Computed values

Within HSE06, AgNO₃ (R3̄c) is found to have a calculated band gap E_g of 3.37 eV.

LaCuZnAl2 (I-4m2) was studied in SOGGA, where its volume per atom equals 18.9 Å³/atom.

Within PET-MAD-S 1.6 (machine-learned potential), SrB2PtO6 (R-3) is found to have a volume per atom of 11.6 Å³/atom.

Within HISS, Sc3C2 (C2/m) is found to have a density of electronic states g(E) within roughly 0.4 eV on either side of the Fermi level of 0.209 states/eV per atom.

ordered Si₀.₇₅Ge₀.₂₅SSe (Imm2) was studied in SevenNet-l3i5+D3(BJ) (machine-learned potential) (remark: doubtful: it relaxed to a cell whose proportions differ from the given one's by over 8%), where its incompressibility equals 17 GPa.

Nb3Zn2In (P4/mmm) was studied in HSE06, where its calculated band gap E_g equals 0.00 eV.

Experimentally, GaPO4 (trigonal, P3121) has a formation enthalpy of -1413 kJ/mol. Within r2SCAN, idealized high-cristobalite GaPO₄ is found to have a formation energy from the elements of -2.23 eV per atom.

Within r2SCAN, Cr₂Pt₃ (I4/mmm) (remark: doubtful: it relaxed to a cell whose proportions differ from the given one's by over 8%) is found to have a formation energy from the elements of -0.26 eV per atom.

Within r2SCAN, MgBeGe2AsP3 (P1) is found to have an electron effective mass m* of 0.24 m_e.

Within HSE12s, BaNi3Li2 (P6/mmm) (on the lattice of BaNi3Zn2) is found to have a net spin moment of 0.49 μB/atom.

When unstrained Nb (Im-3m) is measured, the band gap is 0 eV (a metal, no gap). Within HSE06, Nb (Im3̄m) (+1.5% strain along the [001] axis, no transverse cell relaxation) is found to have a calculated band gap E_g of 0.00 eV.

Within PBEsol, Ga4AlN2Sb3 (R3m) is found to have a volume per atom of 21.0 Å³/atom.